Relaxed structures from a DFT study of a Si vacancy near the interface of Si3N4 on Si(111)

They can include metastable forms and reference structures, such as a clean host or a free molecule. Learned potentials proposed many of the starting structures, and made any amorphous part.

A periodic cell (H50N166Si343, charge -1, net moment 1 μB), relaxed in HSE06:
559
Lattice="11.5491 13.3358 0 -11.5491 13.3358 0 -0.9832 0.6514 26.3475" pbc="T T T"
Si -4.12 19.837 0.441
Si 1.616 3.391 0.492
Si -4.103 6.5 0.453
Si -0.394 6.68 0.457
Si 3.613 6.921 0.533
Si 1.612 16.729 0.49
Si -0.411 20.02 0.463
Si 1.784 10.179 0.643
Si 3.61 20.265 0.577
Si -5.856 10.208 0.721
Si 5.686 10.202 0.703
Si -0.321 13.655 0.726
Si 11.235 13.655 0.736
Si -6.267 16.936 0.693
Si 5.287 16.938 0.704
Si 1.778 23.523 0.659
Si -8.051 13.53 0.777
Si 3.494 13.527 0.771
Si -2.22 10.239 0.924
Si -2.228 23.577 0.93
Si -2.195 3.385 0.998
Si -2.205 16.724 0.996
Si 7.493 13.523 1.148
Si 1.652 5.689 1.185
Si -4.057 13.529 1.151
Si 1.641 19.029 1.187
Si -0.227 8.997 1.258
Si -0.233 22.339 1.263
Si -4.065 8.854 1.394
Si 7.477 8.853 1.387
Si 3.687 9.097 1.439
Si -7.864 9.116 1.469
Si -9.964 12.405 1.507
Si 1.578 12.398 1.485
Si 5.472 12.405 1.539
Si -6.107 19.1 1.515
Si 5.452 19.104 1.525
Si -2.208 5.665 1.595
Si -6.077 12.41 1.557
Si -8.058 15.728 1.575
Si 3.49 15.728 1.567
Si -4.287 15.82 1.615
Si 7.271 15.818 1.609
Si -2.226 19.003 1.591
Si -0.212 2.419 1.727
Si -0.221 15.755 1.715
Si -2.111 12.429 1.798
Si 9.441 12.431 1.803
Si 1.675 5.707 3.676
Si -0.222 9.031 3.715
Si 1.67 19.05 3.672
Si -0.22 22.374 3.719
Si -4.097 9.002 3.797
Si 7.45 8.998 3.79
Si -7.911 9.099 3.842
Si 3.638 9.067 3.804
Si -2.184 5.73 3.939
Si -9.909 12.427 3.885
Si -6.062 12.438 3.903
Si 1.632 12.412 3.859
Si 5.489 12.426 3.882
Si -7.99 15.748 3.924
Si 3.559 15.745 3.913
Si 7.394 15.777 3.948
Si -6.04 19.101 3.887
Si -2.205 19.067 3.936
Si 5.517 19.107 3.892
Si -0.233 2.404 4.04
Si -0.244 15.74 4.025
Si -4.167 15.777 3.957
Si -2.121 12.412 4.08
Si 9.433 12.413 4.084
Si 1.696 7.925 4.537
Si 1.698 21.268 4.542
Si -2.146 7.971 4.624
Si -4.124 11.272 4.608
Si 3.575 11.288 4.604
Si 7.429 11.268 4.597
Si 3.571 17.978 4.634
Si -2.144 21.309 4.618
Si -0.218 4.648 4.682
Si 3.57 4.641 4.652
Si -6.023 7.982 4.683
Si 5.525 7.974 4.676
Si -0.214 11.229 4.684
Si -7.971 11.325 4.672
Si 1.673 14.612 4.742
Si 5.491 14.643 4.707
Si -6.067 14.65 4.738
Si -4.139 17.981 4.736
Si -0.233 17.989 4.657
Si 7.427 17.985 4.721
Si -0.208 24.571 4.695
Si -9.867 14.622 4.781
Si -2.217 14.663 4.752
Si 9.34 14.664 4.758
Si 1.691 7.936 6.932
Si 3.589 11.299 6.95
Si 1.697 21.282 6.936
Si 3.585 4.632 7.047
Si -6.036 7.993 7.037
Si -2.171 7.971 6.988
Si 5.511 7.982 7.029
Si -4.141 11.313 6.984
Si -0.238 11.297 7.024
Si 7.415 11.306 6.972
Si -7.957 11.371 7.039
Si -0.26 17.976 7.025
Si 3.588 17.965 7.023
Si -2.166 21.309 6.981
Si -0.228 24.646 7.036
Si -4.1 4.646 7.068
Si -0.238 4.636 7.059
Si -2.216 14.65 7.102
Si 1.675 14.634 7.088
Si 5.514 14.649 7.058
Si -9.863 14.661 7.136
Si -6.047 14.67 7.098
Si 9.344 14.651 7.107
Si -4.126 17.978 7.089
Si -2.201 10.207 7.716
Si 1.687 10.172 7.716
Si -2.19 23.544 7.712
Si 1.698 23.52 7.731
Si 3.6 6.843 7.817
Si -4.113 6.876 7.799
Si -0.237 6.863 7.771
Si -6.054 10.227 7.816
Si 5.501 10.215 7.794
Si -0.266 13.541 7.842
Si 3.61 13.497 7.795
Si -4.107 20.215 7.787
Si -0.231 20.198 7.763
Si 3.605 20.176 7.805
Si -2.18 3.529 7.889
Si 1.675 3.55 7.935
Si -4.148 13.525 7.882
Si 7.412 13.517 7.867
Si -11.804 13.553 7.865
Si -6.039 16.881 7.93
Si -2.195 16.866 7.876
Si 1.654 16.874 7.85
Si 5.534 16.875 7.862
Si -7.938 13.585 7.955
Si -2.209 10.221 10.039
Si 1.682 10.21 10.038
Si -2.191 23.559 10.034
Si 1.699 23.565 10.05
Si -4.136 6.867 10.149
Si -0.235 6.864 10.115
Si 3.627 13.493 10.128
Si -4.131 20.216 10.129
Si -0.233 20.193 10.113
Si 3.601 6.813 10.184
Si -6.066 10.241 10.176
Si 5.493 10.221 10.156
Si -11.795 13.605 10.238
Si -0.262 13.582 10.213
Si 1.642 16.882 10.228
Si 5.569 16.874 10.249
Si 3.623 20.152 10.175
Si -2.187 3.51 10.271
Si 1.665 3.61 10.338
Si -4.16 13.528 10.278
Si 7.404 13.513 10.262
Si -7.926 13.684 10.349
Si -2.212 16.846 10.255
Si -6.007 16.914 10.339
Si -0.266 9.119 10.716
Si -0.245 22.458 10.72
Si -7.991 9.058 10.844
Si -4.113 9.109 10.844
Si 3.556 9.057 10.824
Si 3.611 15.724 10.831
Si -4.095 22.446 10.826
Si -2.191 5.78 10.879
Si -2.186 12.407 10.889
Si 1.688 12.425 10.87
Si 9.384 12.407 10.889
Si -9.841 12.451 10.89
Si -2.2 19.114 10.868
Si 1.68 19.119 11.012
Si 1.654 5.843 11.102
Si -6.093 12.419 11.137
Si 5.474 12.393 11.105
Si -0.283 15.807 11.123
Si -5.991 19.14 11.12
Si 5.548 19.089 11.107
Si -0.256 2.486 11.177
Si -4.114 15.724 11.192
Si 7.452 15.713 11.166
Si -7.942 15.962 11.281
Si -0.284 9.102 13.003
Si -0.29 22.442 13.007
Si 3.441 9.061 13.132
Si 3.604 15.71 13.13
Si -4.163 22.44 13.141
Si -2.165 5.815 13.198
Si -4.158 9.103 13.162
Si -2.175 12.367 13.211
Si 9.381 12.367 13.212
Si -9.873 12.479 13.21
Si 1.66 12.476 13.205
Si -2.222 19.156 13.187
Si 3.464 22.4 13.158
Si 1.763 19.153 13.401
Si 1.955 5.763 13.468
Si 5.392 12.338 13.539
Si -6.006 19.1 13.528
Si -0.282 2.603 13.621
Si -6.16 12.34 13.553
Si 7.47 15.654 13.642
Si -0.303 15.92 13.56
Si 5.6 19.088 13.553
Si -4.088 15.646 13.667
Si -7.96 16.073 13.787
Si -2.188 8.06 13.87
Si -0.206 11.271 13.879
Si -2.2 21.398 13.87
Si -0.194 24.616 13.898
Si 1.508 8.023 14.043
Si -6.121 8.109 13.998
Si 5.411 8.108 13.961
Si -4.107 11.272 14.018
Si 7.445 11.269 14.003
Si 1.667 14.724 14.025
Si 3.378 11.136 14.148
Si -9.872 14.696 14.107
Si 3.646 17.835 14.09
Si 1.515 21.41 14.07
Si -0.169 5.096 14.177
Si -8.165 11.138 14.184
Si -0.274 18.379 14.192
Si -3.898 4.665 14.328
Si -2.016 14.413 14.311
Si 9.542 14.419 14.304
Si 5.321 14.568 14.332
Si -3.961 18 14.324
Si -6.237 14.544 14.4
N -8.03 16.768 15.441
H -3.917 11.072 15.486
H 7.625 11.075 15.474
N -1.878 8.226 15.59
N -6.167 8.709 15.623
N 5.403 8.763 15.568
N 0.151 11.229 15.615
N -1.883 21.565 15.59
N 0.145 24.561 15.64
N 1.96 14.802 15.733
N 3.54 17.227 15.693
N -0.532 5.882 15.811
N 1.03 8.436 15.776
N -8.552 10.451 15.824
N 2.997 10.474 15.793
N -9.601 14.476 15.804
H -4.388 15.325 15.803
H 7.107 15.464 15.795
N -0.57 19.206 15.809
N 1.022 21.765 15.793
N -1.698 13.576 15.866
N 9.835 13.574 15.861
N -3.447 4.799 16.025
H -2.176 9.122 15.962
N -3.473 18.113 16.015
H -2.177 22.463 15.961
H 6.188 8.464 16.139
N -6.723 14.362 16.144
N 4.785 14.581 16.063
H -5.403 8.377 16.204
Si -0.424 7.62 16.295
Si 1.328 10.103 16.296
Si 3.348 15.588 16.304
Si -0.44 20.948 16.303
Si 1.324 23.436 16.325
H -10.097 13.86 16.444
H 1.539 14.128 16.375
Si -8.219 15.272 16.352
Si -1.816 5.007 16.615
Si -7.249 9.569 16.636
Si 4.307 9.596 16.583
Si -1.857 18.333 16.624
H -0.296 3.169 16.655
Si -0.574 12.39 16.659
H -0.311 16.514 16.664
Si -0.609 25.717 16.674
N -1.265 3.386 16.848
N -4.331 15.481 16.807
N 7.17 15.57 16.805
N -1.285 16.717 16.843
Si -7.578 17.531 17.014
Si -2.767 13.351 17.214
Si 8.748 13.359 17.194
Si -4.459 17.194 17.193
N -4.465 12.96 17.32
N 7.029 13.009 17.273
Si 7.121 17.268 17.251
Si 4.043 17.728 17.282
N -5.983 17.777 17.304
H 3.264 7.624 17.414
Si -5.56 14.409 17.412
Si 5.943 14.488 17.373
H 2.004 5.455 17.491
H -3.371 7.866 17.535
N 5.648 17.938 17.506
H 3.238 20.953 17.523
H -3.37 21.215 17.526
H -8.039 12.381 17.58
H 3.516 12.417 17.573
N 3.674 8.5 17.724
N -6.325 10.551 17.701
N 5.22 10.57 17.664
N -1.857 11.897 17.677
N 0.661 13.052 17.726
H 2.016 18.763 17.676
N -1.914 25.229 17.657
N -10.955 13.007 17.799
N -8.321 16.096 17.834
N 3.67 21.83 17.8
N 2.949 5.396 17.854
N 3.271 16.21 17.89
N -0.71 8.153 18.033
N 0.995 10.393 18.006
Si 6.61 11.5 18.037
N 2.953 18.861 18.046
N -0.714 21.477 18.043
N 0.996 23.709 18.03
N -1.969 5.802 18.142
Si -4.924 11.472 18.069
N -1.999 19.136 18.144
H 0.306 13.873 18.209
Si -1.903 2.705 18.273
H -11.291 13.842 18.268
Si -1.921 16.04 18.273
Si -2.27 7.426 18.383
N 9.38 14.366 18.429
Si -2.282 20.763 18.384
N -3.681 10.34 18.546
N 7.842 10.349 18.526
N -8.337 12.131 18.518
N 3.221 12.145 18.504
N -2.14 14.362 18.451
N -3.369 3.603 18.635
N -3.406 16.929 18.612
Si -10.002 11.903 18.732
Si 1.556 11.922 18.699
H -1.432 5.38 18.889
H -1.499 18.698 18.908
Si 0.091 9.328 19.02
N -6.399 14.742 19.027
N 5.133 14.757 19.016
Si 0.083 22.655 19.042
H 0.155 3.488 19.143
Si -2.291 11.205 19.144
H 0.121 16.881 19.14
Si -2.316 24.537 19.135
Si 4.438 8.362 19.234
Si -7.099 11.139 19.192
Si 4.451 11.137 19.16
Si -7.104 8.371 19.309
N -5.422 21.435 19.349
N -0.596 2.87 19.418
N -5.413 8.103 19.386
Si -7.778 15.864 19.406
N -0.614 16.245 19.416
N -5.662 12.04 19.507
N 5.882 12.047 19.487
H 7.327 14.408 19.543
Si 3.771 15.885 19.451
Si 3.083 5.523 19.579
H -4.207 14.404 19.551
Si -4.186 9.232 19.689
Si -4.209 22.573 19.666
Si 3.089 18.902 19.755
Si 8.687 13.992 19.937
H -9.894 15.05 19.916
H 1.641 15.081 19.925
N 3.685 7.078 20.017
N -3.064 7.759 19.992
N -1.191 10.143 20.005
Si -2.85 13.992 19.95
N -3.082 21.099 19.982
N -1.209 23.48 20.003
Si -3.774 17.499 20.147
Si -3.751 4.161 20.169
N 4.122 9.778 20.226
Si -5.969 13.561 20.187
Si 5.581 13.568 20.168
N -7.48 17.476 20.185
N -4.963 18.735 20.242
N 3.714 20.451 20.159
N -4.931 5.4 20.297
N 1.189 8.968 20.327
N -7.427 9.797 20.281
N -2.945 12.315 20.324
N 8.586 12.315 20.309
N 4.075 17.486 20.277
N 1.53 6.054 20.448
N 1.512 11.941 20.436
Si -4.726 20.331 20.446
N 1.176 22.316 20.365
Si -4.708 6.999 20.477
N -10.032 11.938 20.462
N -9.087 15.291 20.484
N 2.448 15.311 20.498
N 1.536 19.43 20.543
Si 2.212 7.634 20.759
H -2.454 7.859 20.809
Si 2.208 21.011 20.837
H -2.478 21.202 20.803
N -2.259 4.499 20.931
N -2.287 17.852 20.924
Si -1.171 3.136 20.988
Si -1.186 16.496 20.989
N -4.334 9.917 21.224
N 7.204 9.915 21.205
N 9.177 15.133 21.152
N -2.378 15.152 21.156
N -4.788 16.567 21.212
N 6.781 16.557 21.226
Si -6.064 17.735 21.178
Si 5.519 17.734 21.225
Si 1.369 10.451 21.347
N -7.171 12.929 21.286
N 4.37 12.951 21.267
Si 1.363 23.797 21.386
Si -8.776 12.486 21.635
Si 2.771 12.484 21.615
N -4.976 13.981 21.574
N 6.576 13.975 21.566
Si -3.793 11.528 21.718
Si 7.731 11.531 21.701
N 0.332 3.883 21.765
Si 0.678 5.542 21.839
Si -1.324 10.078 21.778
N 0.311 17.249 21.778
Si -1.343 23.428 21.78
Si 0.654 18.904 21.9
Si -7.779 9.631 22.046
Si 3.774 9.608 21.991
Si -3.943 15.298 21.964
Si 7.619 15.282 21.969
N -5.009 7.339 22.15
N -5.021 20.667 22.121
Si -9.459 15.28 22.197
Si 2.091 15.276 22.209
N 2.754 8.202 22.311
N 2.751 10.896 22.311
N -8.81 10.912 22.358
N 2.724 21.581 22.388
Si -2.103 5.019 22.517
N -0.816 6.181 22.501
Si -4.939 8.961 22.549
N 0.164 10.407 22.506
Si -2.125 18.364 22.514
N -0.851 19.54 22.514
Si -4.944 22.289 22.529
N 0.139 23.761 22.523
N -2.412 11.142 22.602
Si -6.046 13.124 22.583
Si 5.491 13.128 22.568
N -2.438 24.492 22.594
N -1.925 8.672 22.746
N -9.116 13.664 22.774
N 2.433 13.655 22.772
N -6.37 18.307 22.838
N -1.947 22.025 22.753
N 5.208 18.304 22.874
H 2.636 5.476 23.009
N 5.077 9.524 23.037
N -4.999 11.878 23.011
N 6.521 11.869 22.991
N -6.461 9.54 23.071
H 2.581 18.801 23.127
N 1.712 5.854 23.212
N -10.926 15.257 23.193
N 0.618 15.261 23.188
N -8.202 16.015 23.239
N -3.47 5.501 23.319
N 3.348 16.013 23.251
N -3.496 18.834 23.316
N 1.665 19.211 23.291
N -1.583 3.605 23.407
Si -5.071 6.096 23.391
N -1.599 16.95 23.405
Si -5.096 19.428 23.368
Si 0.115 3.524 23.479
Si 0.097 16.859 23.482
Si -1.044 7.45 23.632
Si -1.078 20.805 23.649
Si 1.992 7.51 23.722
N -3.737 15.244 23.663
N 7.823 15.233 23.668
Si -2.629 9.892 23.783
Si 1.958 20.87 23.782
Si -2.655 23.248 23.782
Si 5.932 10.631 24.049
N -6.575 13.899 24.02
N 4.974 13.895 24.015
Si -8.242 14.407 24.029
Si 3.308 14.399 24.03
Si -7.152 17.181 23.988
Si 4.409 17.175 24.005
N 0.451 8.179 24.102
N -4.25 9.517 24.08
Si -5.587 10.642 24.075
N 0.412 21.536 24.137
N -4.272 22.852 24.066
Si 0.205 9.913 24.163
Si 0.173 23.272 24.181
Si -2.409 2.664 24.589
Si -5.186 14.866 24.559
Si 6.37 14.853 24.561
Si -2.425 16.007 24.586
H 3.917 7.915 24.935
N -1.362 10.123 24.901
Si -10.944 15.056 24.901
Si 0.599 15.055 24.898
N -5.944 16.322 24.871
N 5.61 16.307 24.885
N -1.396 23.489 24.907
Si -3.171 5.693 25
H -9.546 11.19 24.96
H 2.036 11.158 24.96
Si -3.202 19.033 24.997
H 3.883 21.316 24.967
N -1.841 6.86 25.121
N 2.966 7.628 25.134
N -4.825 19.779 25.138
N -1.876 20.205 25.13
N 0.645 3.496 25.158
N -4.793 6.441 25.154
H -6.585 12.245 25.217
H 4.952 12.234 25.2
N 0.636 16.829 25.157
H -5.263 16.997 25.214
H 6.292 16.981 25.227
N 2.948 20.985 25.18
N 1.136 10.807 25.257
H -1.4 11.047 25.312
N -1.191 14.813 25.349
H -8.196 18.881 25.307
H 3.391 18.901 25.316
N 1.114 24.16 25.272
H -1.436 24.413 25.316
N -1.179 1.475 25.358
N -6.467 11.245 25.386
N 5.056 11.232 25.362
N -9.373 14.335 25.388
N 2.169 14.331 25.383
N -7.67 18.02 25.379
N 3.892 18.024 25.389
N -2.993 4.03 25.598
H -3.874 13.339 25.613
H 7.681 13.322 25.616
N -3.013 17.372 25.596
H -3.384 11.272 25.831
H 8.144 11.277 25.839
N -4.468 14.117 25.868
N 7.083 14.097 25.867
